First-principles data

Calculations on Cs2Rb2Mg4Sb3As (I4mm) with MVS yield a conduction-band effective mass of 0.33 m₀.
Calculations on ZnSbP (P3m1) with rVV10 yield a ΔEf of 0.12 eV atom⁻¹.
Calculations on V2CoIn (Immm) with WC yield a theoretical band gap of 0.00 eV.
With vdW-DF3-opt2, we obtain for TiCoSi (Pnma) (-1% uniaxial strain along [100]) a DOS within ~0.4 eV of EF of 0.766 states/eV per atom.
Calculations on SrMgYTaO6 (F-43m) (on the lattice of BaMgYTaO6) with MS2 yield a conduction-band effective mass of 0.95 m₀.
With MACE-MPA-0 (machine-learned potential), we obtain for FeCu3C6N6 (P-31m) an elastic constant C44 of 9.92 GPa, a Poisson's ratio (Hill) of 0.399, an aggregate compressional wave velocity VP of 4.886 km/s, a polycrystalline transverse sound velocity of 2.001 km/s and a θD from elastic constants of 273.4 K.
Calculations on Ge2MnSe4 (C2/m) (spins 120° spiral) with GGA-PBEsol yield a maximum local spin moment of 3.191 μB.
With PET-MAD-S 1.6 (machine-learned potential), we obtain for MgPd5In2 (I4/mmm) a ΔEf of -0.56 eV atom⁻¹.
Calculations on TiMoGe (Pnma) (at 2.5 GPa) with DFT-LDA yield a DOS within ~0.4 eV of EF of 0.562 states/eV per atom.
Calculations on GeSi7 (P-4m2) with r²SCAN yield a volume of 20.4 Å3/atom.
With GGA-PBEsol, we obtain for Sr2SnCl8 (C2/m) a median optical excitation energy of 8.236 eV.
With PET-OMAD-S (machine-learned potential), we obtain for Ag2ClI (P3m1) a ΔEf of -0.34 eV atom⁻¹.
With HSE, we obtain for dimanganese nitride (Pnnm) (-1% biaxial strain in the (001) plane) a theoretical band gap of 0.00 eV.
Calculations on MoRh3Al2 (P4/mmm) (-1.5% uniaxial strain along [001]) with GGA-PBEsol yield a volume of 13.4 Å3/atom.
With PET-OMAD-S (machine-learned potential), we obtain for NiCo3Si8 (Cmmm) (-0.8% biaxial strain in the (001) plane) a strain energy Es of 1.575 meV atom⁻¹ and an average in-plane stress (tensile positive) of -2.618 GPa.
Calculations on VMoP2 (P3m1) with PET-MAD-S 1.6 (machine-learned potential) yield a polycrystalline transverse sound velocity of 4.815 km/s and a θD from elastic constants of 658.8 K.
With r²SCAN+D3(BJ), we obtain for YInCl6 (C2/c) (remark: doubtful) a hole effective mass (harmonic mean over directions) of 2.058 m₀.
Calculations on lutetium oxide (Cmcm) (-3% biaxial strain in the (010) plane, other dimensions held) with HSE yield an absorption edge at α = 10 μm⁻¹ of 5.288 eV, a R at 589 nm of 11.91 %, a refractive index at 589 nm of 2.054, an extinction coefficient at 589 nm of 0.000, a refractive index at 193 nm of 2.408 and an extinction coefficient at 193 nm of 0.248. Experiment gives unstrained Lu2O3 (Ia-3) a refractive index of 1.93 (ceramic, at 532 nm).
Calculations on Mn8Cr (I4/mmm) with GGA-PBEsol yield a volume of 10.6 Å3/atom.
Calculations on Be2CdZn2Se5 (I-4m2) with r²SCAN yield a volume of 21.5 Å3/atom.
With r²SCAN, we obtain for BaAs2O6 (C2/c) (+1.5% uniaxial strain along [001], other dimensions held) a strain energy Es of 1.303 meV atom⁻¹ and a uniaxial stress σ (positive in tension) of 2.395 GPa.
Calculations on GaBiSe4 (Cmmm) with HSE (remark: doubtful: it includes the strain energy of another functional's geometry) yield a ΔEf of 0.03 eV atom⁻¹.
With r²SCAN+D3(BJ), we obtain for TaNb3B4 (Pm-3m) (-1.6% uniaxial strain along [110]) a DOS within ~0.2 eV of EF of 0.206 states/eV per atom, a strain energy Es of 3.616 meV atom⁻¹ and a uniaxial stress σ (positive in tension) of -5.990 GPa.
Calculations on In4AlNSb4 (R3m) with GGA-PBEsol yield a DOS within ~0.2 eV of EF of 0.168 states/eV per atom.
Calculations on PbGeSi (P-3m1) (-1.2% biaxial strain in the (0001) plane) with r²SCAN yield a theoretical band gap of 0.00 eV.
With TASK, we obtain for C5H4P2O3Se2 (P-1) a theoretical band gap of 2.13 eV.
With r²SCAN, we obtain for Cs2MnF2I4 (I4/mmm) a volume of 39.1 Å3/atom.
With GGA-PBEsol, we obtain for Fe3PdNi12 (P4/mmm) a lowest ω_opt(Γ) (< 0 if imaginary) of 87.70 cm-1.
With r²SCAN, we obtain for Ni6AlTe2 (I4mm) (+3% uniaxial strain along [001]) a mean strain normal to the load axis of -1.158 %.
With r²SCAN+rVV10, we obtain for Sc4IrCu3 (P4/mmm) a DOS within ~0.2 eV of EF of 0.649 states/eV per atom.
Calculations on Li2MgCl4 (Cmmm) with DFT-LDA yield a conduction-band effective mass of 0.36 m₀.
Calculations on Ta2CrS6 (P-31m) with HSE06+D3(BJ) yield a DOS within ~0.2 eV of EF of 0.162 states/eV per atom, a spin polarisation in the vicinity of the Fermi level of -97.45 % and a maximum local spin moment of 2.791 μB.